rearranged form of fluorinated α-Al2O3(1-102), with terminal F and bridging F, after replacing 2.5 O per nm² by 2 F each, reaction O(surface) + 2 HF(g) → 2 F(surface) + H2O(g), 1.22 nm² cell; (RPA+rSE)@PBEsol//r2SCAN+rVV10 (remark: not checked against measurements; a rebuilt layer, which a real surface needn't reach); mean reaction energy between zero coverage and this coverage -1.89 eV
H-adsorbed Au(100) (θ = 11.9 H/nm², initially adsorbate-free surface), reaction 1/2 H2(g) → H(surface), 1.34 nm² cell; r2SCAN+rVV10 (remark: this method missed its lab check); mean reaction energy between zero coverage and this coverage 0.05 eV; mean energy change of the reaction on going from 8.9 nm⁻² to this coverage 0.13 eV
GaAs(110) slab, initially bare, with H surface coverage of 8.9 atoms per square nanometre, reaction H(g) → H(surface), 1.35 nm² cell; HSE06//r2SCAN+rVV10 (remark: r2SCAN+rVV10 missed its lab check on metals); mean reaction energy between zero coverage and this coverage -2.42 eV
reconstructed, initially clean β-Si₃N₄(0001) slab with 3 Br substituted for each of 1.3 N atoms per nm², reaction N(surface) + 3/2 Br2(g) → 3 Br(surface) + 1/2 N2(g), 1.50 nm² cell; HSE06//r2SCAN+rVV10 (remark: not checked against measurements; a rebuilt layer, which a real surface needn't reach; its edge-sharing tetrahedra may be unusually reactive); mean reaction energy between zero coverage and this coverage -7.22 eV
SiO₂(0001) α-quartz slab, initially clean with siloxane termination, following replacement of oxygen by chlorine (3.5 O nm⁻², 2 Cl for each), reaction O(surface) + Cl2(g) → 2 Cl(surface) + 1/2 O2(g), 1.44 nm² cell; RPBE//r2SCAN+rVV10 (remark: not checked against measurements; a rebuilt layer, which a real surface needn't reach); mean reaction energy between zero coverage and this coverage 0.25 eV
initially bare rutile SnO2(110), after replacing 3.1 O per nm² by S, reaction O(surface) + H2S(g) → S(surface) + H2O(g), 1.29 nm² cell; r2SCAN+rVV10 (remark: not checked against measurements; sensitive to the slab's thickness); mean reaction energy between zero coverage and this coverage -0.55 eV; mean energy change of the reaction on going from 2.3 nm⁻² to this coverage -0.31 eV
I-adsorbed Ir(100) (θ = 6.8 I/nm², initially adsorbate-free surface), reaction HI(g) → I(surface) + 1/2 H2(g), 1.18 nm² cell; RPBE//r2SCAN+rVV10 (remark: r2SCAN+rVV10 missed its lab check); mean reaction energy between zero coverage and this coverage -1.15 eV
Ge(110), with one H on each top Ge atom, after replacing 0.7 H per nm² by Cl, reaction H(surface) + HCl(g) → Cl(surface) + H2(g), 1.36 nm² cell; HSE06//r2SCAN+rVV10 (remark: r2SCAN+rVV10 missed its lab check on metals); mean reaction energy between zero coverage and this coverage -0.52 eV
bare 2×2-reconstructed Si(111) containing adatoms and rest atoms, following fluorine adsorption to 5.2 × 10¹⁴ cm⁻², reaction 1/2 F2(g) → F(surface), 1.53 nm² cell; rev-vdW-DF2//r2SCAN+rVV10 (remark: r2SCAN+rVV10 missed its lab check on metals; a rebuilt layer, which a real surface needn't reach); mean reaction energy between zero coverage and this coverage -4.52 eV; mean energy change of the reaction on going from 3.9 nm⁻² to this coverage -4.36 eV
GaN(0001) with 75% of the surface Ga atoms terminated by NH₂ and 25% by NH₃, after replacement of 2.9 NH₂/nm² with Br, reaction NH2(surface) + 1/2 Br2(g) → Br(surface) + 1/2 N2(g) + H2(g), 1.05 nm² cell; RPBE//r2SCAN+rVV10 (remark: not checked against measurements; a rebuilt layer, which a real surface needn't reach; the polar slab has an unscreened field); mean reaction energy between zero coverage and this coverage -0.88 eV
S-adsorbed Rh(111) (θ = 8.0 S/nm², initially adsorbate-free surface), reaction H2S(g) → S(surface) + H2(g), 0.75 nm² cell; r2SCAN+rVV10 (remark: this method missed its lab check; r2SCAN+rVV10's magnetism here may be an artefact); mean reaction energy between zero coverage and this coverage -1.89 eV
F-adsorbed Ru(10-10) (θ = 13.1 F/nm², initially adsorbate-free surface), reaction 1/2 F2(g) → F(surface), 0.92 nm² cell; RPBE//r2SCAN+rVV10 (remark: r2SCAN+rVV10 missed its lab check; r2SCAN+rVV10's magnetism here may be an artefact); mean reaction energy between zero coverage and this coverage -2.59 eV; mean energy change of the reaction on going from 8.7 nm⁻² to this coverage -2.17 eV
initially bare α-MoO3(010), after replacing 0.8 O per nm² by S, reaction O(surface) + H2S(g) → S(surface) + H2O(g), 1.29 nm² cell; (RPA+rSE)@PBEsol//r2SCAN+rVV10 (remark: not checked against measurements; rSE may overbind here; the slab may be too thin); mean reaction energy between zero coverage and this coverage -0.01 eV
originally unterminated anatase TiO₂(001) in which 7.0 oxygen atoms per nm² have each been exchanged for 2 bromine, reaction O(surface) + Br2(g) → 2 Br(surface) + 1/2 O2(g), 1.28 nm² cell; RPBE//r2SCAN+rVV10 (remark: not checked against measurements; a rebuilt layer, which a real surface needn't reach; the starting surface has a lower form); mean reaction energy between zero coverage and this coverage 0.96 eV
H-adsorbed Nb(110) (θ = 19.6 H/nm², initially adsorbate-free surface), reaction H(g) → H(surface), 0.92 nm² cell; rev-vdW-DF2//r2SCAN+rVV10 (remark: r2SCAN+rVV10 missed its lab check); mean reaction energy between zero coverage and this coverage -3.19 eV
initially bare Pd(100), after adsorbing 6.6 Cl per nm², reaction HCl(g) → Cl(surface) + 1/2 H2(g), 1.21 nm² cell; r2SCAN+rVV10 (remark: this method missed its lab check; its electronic state is in doubt; r2SCAN+rVV10's magnetism here may be an artefact); mean reaction energy between zero coverage and this coverage -1.15 eV
O-substituted NbN(100) (2.6 N per nm² replaced, starting from the bare surface), reaction N(surface) + 1/2 O2(g) → O(surface) + 1/2 N2(g), 0.78 nm² cell; RPBE//r2SCAN+rVV10 (remark: not checked against measurements; a rebuilt layer, which a real surface needn't reach); mean reaction energy between zero coverage and this coverage -1.98 eV
(001) surface of monoclinic WO₃, bare at first, after ligand exchange of 3.7 O per nm² at a ratio of 2 F per O, reaction O(surface) + F2(g) → 2 F(surface) + 1/2 O2(g), 1.08 nm² cell; rev-vdW-DF2//r2SCAN+rVV10 (remark: not checked against measurements; a rebuilt layer, which a real surface needn't reach); mean reaction energy between zero coverage and this coverage -3.75 eV
rearranged form of bare C54-TiSi2(001), after adsorbing 7.7 O per nm², reaction O(g) → O(surface), 1.57 nm² cell; rev-vdW-DF2//r2SCAN+rVV10 (remark: not checked against measurements; a rebuilt layer, which a real surface needn't reach); mean reaction energy between zero coverage and this coverage -7.14 eV
InP(110) slab, initially bare, with Cl surface coverage of 10.9 atoms per square nanometre, reaction HCl(g) → Cl(surface) + 1/2 H2(g), 1.47 nm² cell; RPBE//r2SCAN+rVV10 (remark: r2SCAN+rVV10 missed its lab check on metals; a rebuilt layer, which a real surface needn't reach); mean reaction energy between zero coverage and this coverage -0.39 eV
amorphous HfO2 with 6.7 OH per nm², after adsorbing 1.7 HF per nm², reaction HF(g) → HF(surface, split or whole), 1.20 nm² cell; RPBE//r2SCAN+rVV10 (remark: not checked against measurements; a rebuilt layer, which a real surface needn't reach; one patch of a glass that a learned potential made); mean energy change of the reaction on going from 0.8 nm⁻² to this coverage -1.87 eV
H-capped 4H-SiC(000-1) with 6.1 H per nm² swapped for Br (one H on every top C before exchange), reaction H(surface) + HBr(g) → Br(surface) + H2(g), 0.98 nm² cell; r2SCAN+rVV10 (remark: this method missed its lab check on metals; on the hexagonally stacked one of this polytype's two terraces); mean reaction energy between zero coverage and this coverage 0.81 eV; mean energy change of the reaction on going from 3.1 nm⁻² to this coverage 1.11 eV
Br-adsorbed Mo(211) (θ = 2.1 Br/nm², initially adsorbate-free surface), reaction Br(g) → Br(surface), 0.97 nm² cell; r2SCAN+rVV10 (remark: this method missed its lab check; its electronic state is in doubt; r2SCAN+rVV10's magnetism here may be an artefact); mean reaction energy between zero coverage and this coverage -4.49 eV
H-adsorbed Ag(111) (θ = 20.8 H/nm², initially adsorbate-free surface), reaction 1/2 H2(g) → H(surface), 0.86 nm² cell; RPBE//r2SCAN+rVV10 (remark: r2SCAN+rVV10 missed its lab check; a rebuilt layer, which a real surface needn't reach); mean reaction energy between zero coverage and this coverage 0.48 eV; mean energy change of the reaction on going from 13.9 nm⁻² to this coverage 0.56 eV